DFT results

The band of the O-H stretch of OH bonded to Si (one mode per cell) at the reacting site after the step O-HfCl3* + H2O → O-HfCl2(OH)* + HCl (earlier: HfCl4 binds at O-H and loses Cl as HCl) on (101)-oriented alpha-cristobalite SiO<sub>2</sub> with 4.9 Q3 Si-OH surface sites per nm² (1.6 nm² cell) was studied in rev-vdW-DF2 (remark: not checked against measurements; the product may have lower forms), where its infrared intensity (per cell, field normal to the surface) equals 6.1 km/mol.
The band of the bend of CH bonded to two C and Hf (the 4th highest in wavenumber of 5 such; 5 modes per cell) at the reacting site after the step N-H* + Hf(MeCp)2Me(OMe) → N-Hf(MeCp)2(OMe)* + CH4 on β-Si3N4(0001) with 6.0 NH2 and 6.0 NH per nm² (1.5 nm² cell) was studied in PBEsol (remark: not checked against measurements; the product may have lower forms; rough, from few k-points), where its infrared intensity (per cell, summed over both in-plane directions) equals 49 km/mol.
Within PBEsol, the band of the wag of SiH2 bonded to two Si (one mode per cell) at the reacting site after the step SiH2(g) → SiH2* (at the two atoms of one dimer (bare Si and bare Si)) on silicon (001) (clean, 2x1 reconstruction) (2.4 nm² cell) (remark: not checked against measurements; the product may have lower forms) is found to have an infrared intensity (per cell, field normal to the surface) of 0.0 km/mol.
The band of the umbrella of CH3 bonded to N (mixed with the antisymmetric deformation of CH3 bonded to N; antisymmetric deformation of CH3 bonded to Si; the higher in wavenumber of 2 such; one mode per cell) at the reacting site after the step SiMe3(NMe2) → SiMe3* + NMe2* on bare AlN(10-10) (0.9 nm² cell) was studied in rev-vdW-DF2 (remark: not checked against measurements; the product may have lower forms), where its infrared intensity (per cell, field normal to the surface) equals 0.3 km/mol.
Within r²SCAN+rVV10, the band of the umbrella of CH3 bonded to Si (3 modes per cell) at the reacting site after the step O-H* + SiMe3(NMe2) → O-SiMe3* + HNMe2 on hydroxylated monoclinic HfO<sub>2</sub>(-111) slab carrying 2.3 bridging and 2.3 terminal OH groups per square nanometer (1.3 nm² cell) (remark: not checked against measurements; the product may have lower forms) is found to have an infrared intensity (per cell, field normal to the surface) of 13 km/mol.
Within r²SCAN+rVV10, the band of the Ge-H stretch of GeH bonded to three Ge (one mode per cell) at the reacting site before the step O-H* + Hf(NMe2)4 → O-Hf(NMe2)3* + HNMe2 on (OH + H)/Ge(100)-(2×1) with one pair on every dimer and all pairs oriented alike along the row (1.3 nm² cell) (remark: not checked against measurements; this method's intensities are noisy on Si and Ge, and weak ones by twofold or more) is found to have an infrared intensity (per cell, field normal to the surface) of 22 km/mol.
Within PBEsol, the band of the C-C stretch of CH bonded to two C and Hf (mixed with the bend of CH bonded to two C and Hf; the 4th highest in wavenumber of 4 such; one mode per cell) at the reacting site after the step O-H* + Hf(MeCp)2Me(OMe) → O-Hf(MeCp)2(OMe)* + CH4 on hydroxyl-covered (0001) face of alpha-Al<sub>2</sub>O<sub>3</sub> with 15.3 bridged OH groups/nm² (1.4 nm² cell) (remark: not checked against measurements; the product may have lower forms; rough, from few k-points) is found to have an infrared intensity (per cell, summed over both in-plane directions) of 1.2 km/mol.